With MACE-MPA-0 (machine-learned potential), we obtain for the iron iridium nickel silicide FeIr3Ni2Si3 (P3m1) (remark: without LO-TO splitting) a top optical phonon of 378 cm-1.
With GGA-PBEsol, we obtain for the indium aluminum phosphide In2AlP3 (P3m1) a bulk modulus of 72 GPa.
Calculations on Sn3Ge2SiN8 (Pm) (uniaxial [100] strain of -0.75%) with GGA-PBE yield a calculated band gap of 0.8 eV.
With r2SCAN+D3(BJ), we obtain for Tl3AlGa2S3Se3 (Cm) an energy of formation of -0.5 eV/atom.
With LDA, we obtain for SnCdSeTe (R3m) (on the lattice of SnZnSeTe) a density of states within about 0.2 eV of the Fermi level of 0.109 states/eV per atom.
With GGA-PBE, we obtain for Pb4SnSe5 (I4/mmm) (+2% biaxial strain in the (001) plane) a volume of 31 Å³/atom.
With MACE-MPA-0 (machine-learned potential), we obtain for the scandium gallium nitride ScGaN2 (R-3m) a bulk modulus of 207 GPa.
Calculations on SiPb (P6_3mc) (under 2 GPa) with LDA yield a density of states within about 0.2 eV of the Fermi level of 0.072 states/eV per atom.
With PET-OMAD-S (machine-learned potential), we obtain for CdZnS2 (R3m) a volume of 22 Å³/atom.
Calculations on CaH2GeO4 (I-42d) with CHGNet 0.3.0 (machine-learned potential) yield a volume of 11 Å³/atom.
With GGA-PBE, we obtain for RuCoNi2 intermetallic (Cc) (uniaxial [100] strain of -2.4%) a longest distance from Co to its first shell of neighbours of 2.615 Å and a mean transverse strain of 0.642 %.
With PW91, we obtain for Ba2TiTaO6 (P4/mmm) (+2.4% uniaxial strain along [001]) a density of states within about 0.2 eV of the Fermi level of 0.247 states/eV per atom.